{"compound": "Zr₂Ru₁₂Si₇", "space_group": "P6̄, no. 174", "method": "r²SCAN", "plasma energy [eV]": 2.00, "r.m.s. Fermi speed [×10⁵ m/s]": 1.76, "ρλ [×10⁻¹⁶ Ω m²]": 23.6, "ħω_p,min [eV]": 1.04, "ωp,max [eV]": 3.14, "ρλ along the most favorable axis [×10⁻¹⁶ Ω m²]": 10.3}
{"compound": "PdAuGe₂", "space_group": "P3̄m1, no. 164", "method": "r²SCAN", "plasma energy [eV]": 6.76, "r.m.s. Fermi speed [×10⁵ m/s]": 10.4, "ρλ [×10⁻¹⁶ Ω m²]": 11.6, "ħω_p,min [eV]": 6.21, "ωp,max [eV]": 7.02, "ρλ along the most favorable axis [×10⁻¹⁶ Ω m²]": 10.8}
{"compound": "Pt₅AlSn", "space_group": "P4/mmm, no. 123", "method": "r²SCAN", "plasma energy [eV]": 4.36, "r.m.s. Fermi speed [×10⁵ m/s]": 5.31, "ρλ [×10⁻¹⁶ Ω m²]": 16.5, "ħω_p,min [eV]": 4.08, "ωp,max [eV]": 4.50, "ρλ along the most favorable axis [×10⁻¹⁶ Ω m²]": 14.6}
{"compound": "Ca₂LaZn₂", "space_group": "P4/mbm, no. 127", "method": "r²SCAN", "plasma energy [eV]": 3.23, "r.m.s. Fermi speed [×10⁵ m/s]": 4.28, "ρλ [×10⁻¹⁶ Ω m²]": 21.9, "ħω_p,min [eV]": 2.89, "ωp,max [eV]": 3.38, "ρλ along the most favorable axis [×10⁻¹⁶ Ω m²]": 21.4}
{"compound": "Y₂Ir₂Ga₃", "space_group": "C2/m, no. 12", "method": "r²SCAN", "plasma energy [eV]": 4.11, "r.m.s. Fermi speed [×10⁵ m/s]": 5.23, "ρλ [×10⁻¹⁶ Ω m²]": 16.4, "ħω_p,min [eV]": 3.54, "ωp,max [eV]": 4.62, "ρλ along the most favorable axis [×10⁻¹⁶ Ω m²]": 14.3}
{"compound": "V₂Rh₂Au", "space_group": "P4/mbm, no. 127", "method": "r²SCAN", "plasma energy [eV]": 2.89, "r.m.s. Fermi speed [×10⁵ m/s]": 2.50, "ρλ [×10⁻¹⁶ Ω m²]": 16.4, "ħω_p,min [eV]": 2.25, "ωp,max [eV]": 3.86, "ρλ along the most favorable axis [×10⁻¹⁶ Ω m²]": 8.91}
{"compound": "K₂MgZn₃F₁₂", "space_group": "R3̄m, no. 166", "method": "r²SCAN", "plasma energy [eV]": 1.25, "r.m.s. Fermi speed [×10⁵ m/s]": 1.80, "ρλ [×10⁻¹⁶ Ω m²]": 61.3, "ħω_p,min [eV]": 0.81, "ωp,max [eV]": 1.42, "ρλ along the most favorable axis [×10⁻¹⁶ Ω m²]": 48.8}
{"compound": "Sc₄Cu₃Ag", "space_group": "P4/mmm, no. 123", "method": "r²SCAN", "plasma energy [eV]": 4.94, "r.m.s. Fermi speed [×10⁵ m/s]": 5.10, "ρλ [×10⁻¹⁶ Ω m²]": 10.7, "ħω_p,min [eV]": 4.81, "ωp,max [eV]": 5.01, "ρλ along the most favorable axis [×10⁻¹⁶ Ω m²]": 9.95}
{"compound": "Zr₃NiC", "space_group": "Cmcm, no. 63", "method": "r²SCAN", "plasma energy [eV]": 2.78, "r.m.s. Fermi speed [×10⁵ m/s]": 2.91, "ρλ [×10⁻¹⁶ Ω m²]": 19.9, "ħω_p,min [eV]": 2.26, "ωp,max [eV]": 3.31, "ρλ along the most favorable axis [×10⁻¹⁶ Ω m²]": 14.9}
{"compound": "BaSr3Ir", "space_group": "Cmcm", "method": "r2SCAN+rVV10", "plasma energy [eV]": 2.45, "r.m.s. Fermi speed [×10⁵ m/s]": 4.13, "ρλ [×10⁻¹⁶ Ω m²]": 34.9, "ħω_p,min [eV]": 2.13, "ωp,max [eV]": 2.72, "ρλ along the most favorable axis [×10⁻¹⁶ Ω m²]": 28.7}
{"compound": "Sr₂IrIn₈", "space_group": "P4/mmm, no. 123", "method": "r²SCAN", "plasma energy [eV]": 4.39, "r.m.s. Fermi speed [×10⁵ m/s]": 6.93, "ρλ [×10⁻¹⁶ Ω m²]": 19.1, "ħω_p,min [eV]": 3.25, "ωp,max [eV]": 4.86, "ρλ along the most favorable axis [×10⁻¹⁶ Ω m²]": 16.1}
{"compound": "FePd2Se2", "space_group": "Ibam", "method": "r²SCAN", "plasma energy [eV]": 1.96, "r.m.s. Fermi speed [×10⁵ m/s]": 2.29, "ρλ [×10⁻¹⁶ Ω m²]": 31.9, "ħω_p,min [eV]": 1.90, "ωp,max [eV]": 1.99, "ρλ along the most favorable axis [×10⁻¹⁶ Ω m²]": 31.8}